With transition-state theory on RPBE//r2SCAN+rVV10, we obtain for the etch step (*Ge)SiCl3 + Cl(g) → *Ge• + SiCl4(g) (Cl• breaking the last Si-Ge back bond, from the Si side; once the site has reacted with 2 Cl2; Ge in place of three of the site's Si neighbours) on Si(100)-(2×1) surface with every surface dimer terminated by one Cl per atom (A = 1.18 nm² per surface cell) (remark: r2SCAN+rVV10 missed its lab check on barriers; a lower path may exist; includes the strain of a crowded layer; semilocal DFT tends to lower or remove radicals' barriers; without the halogen atom's spin-orbit coupling) a log10 of the pseudo-first-order rate constant in s⁻¹ per free site, from the gas at 1 Torr and 25 °C of -0.3, a log10 of the pseudo-first-order rate constant in s⁻¹ per free site, from the gas at 1 Torr and 250 °C of 1.9 and a log10 of the pseudo-first-order rate constant in s⁻¹ per free site, from the gas at 1 Torr and 600 °C of 3.1.
Calculations on the reaction O-SiH2(NHtBu)* + H2O → O-SiH2(OH)* + tBuNH2 (co-reactant's ligand exchange; following O-H* + SiH2(NHtBu)2 → O-SiH2(NHtBu)* + tBuNH2; the grafted Si is bonded to one O of the surface) on amorphous SiO2 with 4.1 OH per nm² (1.45 nm² cell) with transition-state theory on ωB97M-V//r2SCAN+rVV10 (remark: r2SCAN+rVV10 missed its lab check on barriers; a higher saddle may lie on the way; one patch of a glass that a learned potential made) yield a lg(r/s⁻¹) per free surface site, gas → TS, 1 Torr, 100 °C of 4.7, a lg(r/s⁻¹) per free surface site, gas → TS, 1 Torr, 200 °C of 4.3, a lg(r/s⁻¹) per free surface site, gas → TS, 1 Torr, 300 °C of 4.0, a lg(r/s⁻¹) per free surface site, gas → TS, 1 Torr, 400 °C of 3.9, a base-10 logarithm of the rate constant (s⁻¹) at 100 °C, with the adsorbed state as the initial state of 10.4 and a base-10 logarithm of the rate constant (s⁻¹) at 200 °C, with the adsorbed state as the initial state of 10.9.